Computed values

* m-ZrO$_2$, nearest-neighbor Al$_{Zr}$–C$_{O}$ pair, +1 charge state, on the oxygen site with 3 zirconium neighbors between 2.05 and 2.16 Å: r2SCAN meta-GGA (remark: such values missed their lab check, which had only other elements) initial-state Zr 3d core-level binding energy shift relative to the pristine crystal for an atom 2.7 Å from the defect center -0.27 eV, initial-state Zr 3d core-level binding energy shift relative to the pristine crystal for an atom 3.3 Å from the defect center 0.41 eV, ΔE$_B$(Zr 3d) relative to the perfect crystal (initial state, mean of 2 atoms 3.7 Å from the defect centre) 0.33 eV